Computed values

formula, space group, case, theory, remark, result
Zr2CrZn, "P4/mmm, No. 123", "(110) slab, 6.9 Å thick layer", PBEsol, -, magnetic moment 0.27 μB/atom
ordered Cd0.4Zn0.6Se, "R3m, No. 160", "neutral Se monovacancy (site 4 of 5), vs. pure elements, 40 atoms/cell", HSE06, -, defect formation energy 2.79 eV
HfPt8, I4/mmm, -, vdW-DF2, doubtful: it includes the strain energy of another functional's geometry, E_f -0.37 eV atom⁻¹
NbCrMo, "Imma, No. 74", -, HSE06, -, theoretical band gap Eg 0.00 eV
V8Sn, "I4/mmm, No. 139", -, PBEsol, -, elastic stiffness coefficient c33 299.4 GPa; elastic stiffness coefficient c44 70.80 GPa; Poisson's ratio (Hill) 0.335; polycrystalline longitudinal sound velocity 6.197 km s⁻¹; aggregate shear-wave velocity VS 3.086 km s⁻¹; Debye temperature from elastic constants 429.0 K
rock-salt MgSe, "Fm-3m, No. 225", "Ta replacing Mg, 1 out of 27", PBEsol+SOC, -, total spin magnetic moment of the cell 2.936 μ_B; maximum site-projected spin moment 1.526 μ_B; largest orbital moment magnitude on any atom 0.311 μ_B
FeIr2Rh, "I-4m2, No. 119", "(100) slab, 5.6 Å thick layer", r²SCAN, -, E_vac − EF 5.02 eV
MnFe2Co, "Pmm2, No. 25", "(110) slab, 7.9 Å thick layer", r²SCAN, -, electronic density of states near the Fermi level (within about 0.2 eV) 0.557 states/eV per atom; spin polarization P close to the Fermi level -41.50 %; maximum site-projected spin moment 3.936 μ_B